Computed values

We ran RPBE ΔSCF on r2SCAN+rVV10 geometries on a surface Mo atom (bonded to 10 Mo, and to 3 C of the adsorbate; 0.1 Å above the adsorbate-free surface's top heavy atom) beside reacted thiophene (rearranged) on clean Mo(110) (surface concentration Γ = 0.89 nm⁻²) (remark: its lab check passed, but had no case like this; other products may be lower) and found that its molybdenum 3d5/2 electron binding energy below the Fermi level after calibration against a single experimental peak is 227.78 eV and its ΔBE(Mo 3d5/2) vs. the substrate peak is -0.12 eV.